First-principles data

Formula; Case; Functional; Remark; Classical turning point at 1 eV [Å]; Classical turning point at 3 eV [Å]; Classical turning point at 10 eV [Å]; Classical turning point at 30 eV [Å]; Classical turning point at 100 eV [Å]; Classical turning point at 300 eV [Å]
an isolated pair of neutral Mg and Kr atoms; lowest electronic state found, head-on collision, by centre-of-mass energy; scalar-relativistic MP2; not checked against measurements; 2.439; 2.011; 1.631; 1.315; 0.964; 0.708